DFT results

Q: What does r²SCAN give for ZnS(110) covered by ZrC?
A: The interface energy per unit area is 0.599 J m⁻².

Q: What does a dielectric-dependent hybrid with spin–orbit coupling give for the BaSnO3–PbZr0.25Sn0.75O3 heterointerface, coherently strained to (001)-oriented BaSnO3?
A: The valence band discontinuity ΔEv (positive if higher in BaSnO3) is -1.01 eV, the computed band gap of BaSnO3 is 3.03 eV and the computed band gap of PbZr0.25Sn0.75O3 is 3.41 eV.

Task: estimate the r2SCAN+rVV10 result for Fm-3m Al(100) on Fm-3m CrN(100).
Answer: shortest distance across the interface 1.98 Å and potential step due to the interface dipole 0.401 eV

Task: estimate the r²SCAN result for KNaTiMn2As2O2 in I4mm.
Answer: net magnetic moment μ 0.0 Bohr magnetons per atom

Q: What does HSE06 with spin–orbit coupling give for In0.125Ga0.875N/GaN on In0.375Al0.625N(0001) (remark: this method failed a lab check: barrier for holes)?
A: The valence band discontinuity ΔEv (positive if higher in In0.125Ga0.875N) is -0.0138 eV.

Q: What does r2SCAN+rVV10 with HSE06 band edges give for the Ta2N(10-10) (P-31m)/ZrO2(100) (P42/nmc) interface, coincidence cell 2 (remark: this method failed a lab check: a barrier's change between two metals on one substrate)?
A: The n-SBH is 1.42 eV and the p-SBH is 4.27 eV.

Task: estimate the r2SCAN with HSE06 band edges result for In2AsP(110) covered by ZrC (remark: this method failed a lab check: a barrier's change between two contacts on one III–V crystal; this method failed a lab check: a barrier's change between two nitrides or other such compounds on Si or Ge).
Answer: n-SBH -0.276 eV and p-SBH 1.03 eV

Task: estimate the r2SCAN+rVV10 result for RuAl(110) on top of scheelite-structured LiYF4(112).
Answer: interfacial distance 2.05 Å

Q: What does r2SCAN+rVV10 with HSE06 band edges give for a film of LiO(11-20) (P63/mmc) on CuGaS2(110) (I-42d)?
A: The valence band discontinuity ΔEv (positive if higher in LiO) is -1.57 eV and the conduction band discontinuity ΔEc (positive if higher in LiO) is 0.605 eV.

Task: estimate the r²SCAN result for Ni4Be2Zn in I4mm, no. 107.
Answer: volume per atom 10 Å^3/atom

Q: What does r2SCAN+rVV10 give for Cu(111) (Fm-3m) deposited on Hf(0001) (P63/mmc), coincidence cell 4?
A: The work of separation is 4.00 J m⁻², the shortest distance across the interface is 2.58 Å and the work function of Cu minus that of Hf is 0.460 eV.

Task: estimate the r²SCAN result for the (010) surface of CdZnOS in Pca21.
Answer: E_surf 0.4 J m⁻²

Q: What does HSE06 with spin–orbit coupling give for the Zn0.5625Cd0.4375Te–MgTe heterointerface, coherently strained to (001)-oriented Zn0.625Cd0.375Te?
A: The conduction band discontinuity ΔEc (positive if higher in MgTe) is 0.717 eV, the valence band discontinuity ΔEv (positive if higher in Zn0.5625Cd0.4375Te) is 0.716 eV, the computed band gap of Zn0.5625Cd0.4375Te is 1.59 eV and the computed band gap of MgTe is 3.02 eV.

Task: estimate the r2SCAN+rVV10 result for Fm-3m TiC(100) on P42/mnm IrO2(110).
Answer: work of separation 3.05 J m⁻², shortest distance across the interface 1.41 Å and work function of TiC minus that of IrO2 -1.39 eV

Q: What does r2SCAN, harmonic give for YBiHf2O8 in P-1, no. 2?
A: The r2SCAN frequency of the lowest optical mode at Γ (negative values denote imaginary frequencies) is 61 cm⁻¹, the highest Γ-point phonon frequency without LO-TO splitting (r2SCAN) is 757 cm⁻¹, the ω_min at cell-doubling q-points (r2SCAN, negative if imaginary) is 41 cm⁻¹, the most negative vibrational frequency with the r2SCAN meta-GGA (0 if all frequencies are real) is 0 cm⁻¹, the highest lattice vibrational frequency from the r2SCAN meta-GGA is 765 cm⁻¹ and the mean vibrational frequency from the r²SCAN functional is 341 cm⁻¹.

Q: What does HSE06 with spin–orbit coupling give for the Al0.25Ga0.75N–In0.125Ga0.875N heterointerface, coherently strained to (10−10)-oriented GaN?
A: The conduction band discontinuity ΔEc (positive if higher in In0.125Ga0.875N) is -0.544 eV, the computed band gap of Al0.25Ga0.75N is 3.62 eV and the computed band gap of In0.125Ga0.875N is 2.77 eV.

Task: estimate the r2SCAN+rVV10 result for Ru(10-10) (P63/mmc) deposited on C(111) (Fd-3m), coincidence cell 3.
Answer: shortest distance across the interface 2.03 Å

Q: What does r²SCAN give for the (021) surface of Lu2Zr4Ga3N3 in Cmcm, no. 63 (remark: perhaps lowered by a distortion)?
A: The E_surf is 1.7 J m⁻².

Q: What does r2SCAN+rVV10 give for SiO2(001) (P41212) deposited on KAlF4(001) (P4/mbm)?
A: The work of separation is 1.42 J m⁻², the shortest distance across the interface is 1.71 Å and the potential step due to the interface dipole is 5.02 eV.

Q: What does r2SCAN+rVV10 with HSE06 band edges give for the WN(0001) (P-6m2)/InF3(01-12) (R-3c) interface (remark: this method failed a lab check: a barrier's change between two metals on one substrate)?
A: The n-SBH is 0.995 eV and the p-SBH is 5.44 eV.

Q: What does r2SCAN+rVV10 give for Nb(110) on top of N-terminated ε-Fe2N-structured Ta2N(0001)?
A: The work of separation is 4.92 J m⁻², the work of adhesion (limited to the metal's work of cohesion) is 4.92 J m⁻², the contact angle is 10.5 ° and the interfacial distance is 1.34 Å.

Q: What does r²SCAN give for La in Ag at 900 K?
A: The intergranular segregation free energy is -0.902 eV, the solute segregation energy at the strongest trapping site is -1.13 eV and the misfit volume ΔV is 19.2 Å3.

Q: What does r2SCAN+rVV10 give for TiO2(110) (P42/mnm) deposited on SrZrO3(110) (Pm-3m), coincidence cell 2?
A: The work of separation is 1.25 J m⁻², the shortest distance across the interface is 1.73 Å and the potential step due to the interface dipole is 1.16 eV.

Task: estimate the r²SCAN result for the (30-31) surface of Ta2CoB3 in P6/mmm, no. 191 (NM calculation).
Answer: E_surf 3.0 J m⁻²